At the r2SCAN meta-GGA level, CsPt(SO<sub>4</sub>)<sub>2</sub> (P-1, No. 2) (calculated at 300 K) shows a lattice thermal conductivity along the a axis of 2.9 W/(m K). At the r2SCAN+rVV10 level, Ba<sub>6</sub>P<sub>3</sub>Cl<sub>2</sub> (C2/m, No. 12) shows a computed band-gap energy of 0.56 eV. According to r2SCAN meta-GGA, BaOsO<sub>3</sub> (Pm-3m, No. 221) has a paramagnetic Curie temperature θ<sub>p</sub> of 127 K. According to r2SCAN + spin-orbit coupling, VFeIrPt (Pmmm, No. 47) has an orbital moment of Ir for a-axis magnetisation of 0.072 μ_B and an orbital moment of Pt for a-axis magnetisation of 0.028 μ_B. At the r2SCAN with HSE06 band edges level, Mn incorporated on the Ga sublattice in chalcopyrite GaAlN<sub>2</sub> (in the growth limit that most favours this defect) shows an energy of defect formation with the Fermi level at the gap centre of 1.44 eV. At the r2SCAN + spin-orbit coupling level, NaBaP (P-62m) shows a Seebeck coefficient along c at zero doping and T = 600 K of -110 μV K⁻¹. According to r2SCAN meta-GGA, Cu<sub>2</sub>MnSnSe<sub>2</sub>S<sub>2</sub> (C2, No. 5) has a √⟨u²⟩ per Cartesian component for Cu at 298 K of 0.137 Å, a √⟨u²⟩ per Cartesian component for Mn at 298 K of 0.117 Å, a √⟨u²⟩ per Cartesian component for Sn at 298 K of 0.100 Å, a √⟨u²⟩ per Cartesian component for Se at 298 K of 0.105 Å and a √⟨u²⟩ per Cartesian component for S at 298 K of 0.105 Å. According to r2SCAN meta-GGA, the 193Ir Mössbauer resonance in Ca<sub>2</sub>Rh<sub>3</sub>IrAs<sub>4</sub> (P-4m2, No. 115) has a quadrupolar splitting for Ir of -0.48 mm/s, a principal EFG component V<sub>zz</sub> at the Ir site of -3.14 ×10²¹ V/m² and a quadrupole asymmetry parameter for iridium of 0.00. At the r2SCAN + spin-orbit coupling level, hexagonal ZnIn<sub>2</sub>S<sub>4</sub> (P-3m1, No. 164) (remark: The undoped crystal's own electrons and holes change the coefficient by 10 μV/K or more up to 10¹⁹ per cm³ at 600 K and up to 10²⁰ at 900 K, and the second set's often at heavier doping and lower temperature too. Those values, of which some even have their sign reversed, hang on the gap, and on giving electrons and holes the same relaxation time. r2SCAN usually makes a gap too narrow. HSE06 gives these bands a gap of 1.00 eV) shows a Seebeck coefficient along c at zero doping and T = 300 K of -834 μV K⁻¹, a Seebeck coefficient along c at zero doping and T = 600 K of -379 μV K⁻¹ and a Seebeck coefficient along c at zero doping and T = 900 K of -224 μV K⁻¹. According to r2SCAN with HSE06 band edges, Sn incorporated on the Ga sublattice in BaGa<sub>2</sub>Si<sub>2</sub>O<sub>8</sub> (C2/c, No. 15) (crystallographic site 8f, atomic coordinates (0.08, 0.12, 0.53)) has a ZPL (h⁺ capture at q = 0) of 4.20 eV, an E<sub>rel</sub> (h⁺ capture at q = 0) of 1.89 eV, an avg. phonon energy (h⁺ capture at q = 0) of 57 meV, a vertical emission energy for radiative hole capture by the 0 state of 2.31 eV and a full width at half maximum of the emission band at room temperature for hole capture at charge 0 of 0.86 eV. At the r2SCAN+rVV10 with HSE06 band edges level, Al incorporated on the Zr sublattice in ZrMo<sub>2</sub>O<sub>8</sub> (C2/m, No. 12) (in the growth limit that most favours this defect) (remark: further charges may be stable) shows a charge-state +3 formation energy (E<sub>F</sub> at the VB maximum) of -1.00 eV and a charge-state +2 formation energy (E<sub>F</sub> at the VB maximum) of 0.07 eV. According to r2SCAN+rVV10, Ba<sub>3</sub>Pd (Imm2, No. 44) has a total density of states (TDOS) at E<sub>F</sub> of 0.57 per eV per atom and an unenhanced Sommerfeld coefficient γ of 5.36 mJ/(mol K²).